Calculated properties

According to r²SCAN+U, Ba3Ti2VO9 (space group C2/m) has a formation energy of -3.23 eV per atom.